First-principles data

kullerudite (NiSe$_{2}$), (001) slab, treated as non-magnetic
functional: PBEsol
work function Φ: 4.88 eV

orthorhombic zirconium cobalt silicide ZrCoSi(101) slab [#62]
functional: r2SCAN
work function Φ: 3.44 eV

monoclinic Ta$_{3}$C$_{2}$O(20$\bar{1}$) slab [#12]
functional: r2SCAN
work function Φ: 5.11 eV

tetragonal scandium indium oxide Sc$_{4}$In$_{2}$O(001) slab [#139]
functional: r2SCAN
work function Φ: 3.62 eV

trigonal Lu$_{3}$P$_{2}$Se(10$\bar{1}$3) slab [#164]
functional: r2SCAN
work function Φ: 3.31 eV

FeRh3Al4 [P4/mmm], (110) surface
functional: r2SCAN
work function Φ: 4.84 eV

monoclinic Nb-Rh compound Nb$_{3}$Rh$_{7}$(510) slab [#12]
functional: r2SCAN
work function Φ: 4.89 eV

NbWB3 [Cmcm], (131) surface
functional: r2SCAN
work function Φ: 4.51 eV

tetragonal molybdenum germanide Mo$_{5}$Ge$_{3}$(110) slab [#140]
functional: r2SCAN
work function Φ: 4.74 eV

trigonal scandium tin oxide Sc$_{6}$Sn$_{2}$O(0001) slab [#164]
functional: r2SCAN
work function Φ: 3.66 eV

Nb6Si5 [Ibam], (251) surface
functional: r2SCAN
work function Φ: 4.18 eV

tetragonal Li-Hf-Pd compound LiHfPd(001) slab [#129]
functional: r2SCAN
work function Φ: 2.46 eV